Simulation summary

With r²SCAN+rVV10//rev-vdW-DF2, we obtain for MoCl5 adsorbed on Cl-precovered Mo(110) with 8.0 Cl atoms per nm² (A = 1.12 nm²) (remark: the same calculation in rev-vdW-DF2 missed its lab check on clean surfaces; the layer rearranges into a higher form than its reference, and a lower one may exist; an adsorbed state may be short-lived; it may split as it lands; it binds differently on the clean surface) a coverage-induced change in adsorption energy from the clean surface (positive if weaker) of 5.34 eV.
Calculations on N2H4 adsorbed on the Ru(0001) surface with 1.9 preadsorbed EtCp ligands per nm² (A = 1.59 nm²) with RPBE//rev-vdW-DF2 (remark: the same calculation in rev-vdW-DF2 missed its lab check on clean surfaces; the clean surface's cell may differ in width) yield a coverage-induced change in adsorption energy from the clean surface (positive if weaker) of 0.93 eV.